Calculated properties

formula, space group, system, method, remark, ¹¹⁵In nuclear quadrupole coupling constant [MHz], asymmetry of the EFG tensor, Voronoi spin population of the atom [electrons], s contribution to the site's PAW-sphere spin magnetisation [electrons], atomic p spin population ρp (PAW sphere) [electrons], d contribution to the site's PAW-sphere spin magnetisation [electrons]
bixbyite In2O3, Ia-3, "cadmium at the indium position, charge +1, spin 1, on the In site with 6 O at a mean 2.19 Å, about C2 symmetry, nucleus: In with 6 O at 2.13 to 2.19 Å, 2.19 Å from the atom with the most spin, mean of 2 alike", HSE, "a lower, rearranged state exists", -104, 0.34, -0.009, -0.006, -0.007, 0.001